Calculated properties

MACE-MPA-0 (machine-learned potential) predicts that Zn2As2O7 in P-1 (remark: without LO-TO splitting) has a highest zone-center phonon of 915 cm-1.

r²SCAN+D3(BJ) predicts that C6N6O3 in P21 (+1.5% (001) biaxial strain) (remark: doubtful) has a hole mass (harmonic mean over directions) of 5.436 m_e.

r²SCAN predicts that Zn2Co5Fe in I4/mmm has a formation energy of -0.05 eV/atom.

r²SCAN gives AgBi3S5 in C2/m (+3% biaxial strain in the (100) plane) a longest distance from S to its first shell of neighbours of 3.059 Å and a strain normal to the (100) plane of -3.109 %.

PBEsol predicts that TiTa2SiC4 in P3m1 (P3m1 chemical order, 30% hetero-pairs) has a formation energy of -0.03 eV/atom.

PET-OMAD-S+D3(BJ) (machine-learned potential) gives Cd3PbS4 in Cc a bulk modulus of 42 GPa.

TM gives GaAu2Mg in Fm-3m (remark: doubtful) a mean Fermi velocity of 11.45 10⁵ m/s.

HSE06 gives Bi2Tl2Ca in Cmcm a formation energy of -0.31 eV/atom.

r²SCAN gives ScCsSe2 in C2/c a bulk modulus of 12 GPa.

r²SCAN predicts that NiNa2Cl5 in I4mm (remark: doubtful) has an electron effective mass of 2.47 m_e.

EAM (force field) predicts that Pd2Ni3Co5 in Amm2 (remark: without LO-TO splitting) has a highest zone-center phonon of 289 cm-1.

LAK predicts that AgK2Br7 in I4/mmm has a formation energy of -1.00 eV/atom.

HSEsol+SOC gives Pd6NbTa in P-6m2 ((11-20) in-plane biaxial strain of +2%, no out-of-plane cell relaxation) a calculated band gap of 0.00 eV.

HSE06 gives Pt4Si in P4/nmm a density of states within about 0.2 eV of the Fermi level of 0.310 states/eV per atom.

HSE06 predicts that Mn6GaSn in P4/mmm (remark: not the ground state; doubtful) has a formation energy of 0.00 eV/atom.

vdW-DF-C09 predicts that BaCu2InSe3S in Cm (-4.5% uniaxial strain along [010], other dimensions held) has a density of states within about 0.2 eV of the Fermi level of 0.391 states/eV per atom.